Computed values

## entrance-channel complex of the gas-phase TaI5 + AlH(CH3)2 → TaHI4 + Al(CH3)2I exchange reaction, singlet
ωB97M-V//ωB97X-D3(BJ) results
remark: not checked against measurements
relative enthalpy ΔH at 298 K (isolated reactants taken as zero): -32.2 kJ mol⁻¹